PET-MAD-S 1.6 (machine-learned potential) gives Zr3Ru (Pm-3n, #223) a volume per atom of 20 Å³ per atom.